{"compound": "La4Ga3Sn", "space_group": "No. 25", "method": "r²SCAN+D3(BJ)-ATM", "density of states within about 0.4 eV of the Fermi level [states/eV per atom]": 0.856}
{"compound": "PdAu6Cu", "space_group": "No. 123", "system": "neutral vacancy on the Au sublattice (next to 8 Au and 4 Cu), 32-atom supercell", "method": "HSE", "density of states within about 0.4 eV of the Fermi level [states/eV per atom]": 0.242}
{"compound": "Sc4SeS3", "space_group": "Cmmm", "system": "Cl substituting for S (site 1 of 2), 1 in 12", "method": "DFT-LDA", "density of states within about 0.4 eV of the Fermi level [states/eV per atom]": 0.531}
{"compound": "L12 Pt3Ag", "space_group": "Pm-3m", "method": "optB88-vdW", "density of states within about 0.4 eV of the Fermi level [states/eV per atom]": 0.865}